First-principles data

Formula; Space group; Case; Method; Result
Cu2IrHf; #123; -; PET-OMAD-S (machine-learned potential); lowest optical phonon frequency at Γ (imaginary shown as negative) 114.1 cm^-1
MgRaPH; #156; +0.5% equibiaxial strain in (0001); rVV10+SOC; lowest optical phonon frequency at Γ (imaginary shown as negative) 118.0 cm^-1
MgCdS2; P-4m2; -; GGA-PBEsol; "lowest optical phonon frequency at Γ (imaginary shown as negative) 49.45 cm^-1; ⟨ε∞⟩ 5.083; zero-frequency electronic refractive index (directional average) 2.255; refractive index difference ne − no -0.025"
In4GaPAs4; Imm2; -; r²SCAN; lowest optical phonon frequency at Γ (imaginary shown as negative) 45.43 cm^-1